Simulation summary

Within HSE06+rVV10 on r2SCAN+rVV10 geometries, isolated Na atom on a suspended pristine InSe monolayer (remark: the same calculation in r2SCAN+rVV10 missed its lab check; may not be converged) is found to have an E_bind at the most favourable binding site, free-atom reference, positive when bound of 1.19 eV and an E_TS − E_free atom for penetration through the sheet of 1.20 eV. Within HISS, Ti_Zn near the a-Al₂O₃/a-InGaZn₄O₇ interface (2.3 Å into the a-InGaZn₄O₇ from interface 1) (remark: one site in one model; shallow levels aren't counted) is found to have a most stable charge state over the full E_F range of the a-InGaZn₄O₇ bandgap of 2 e.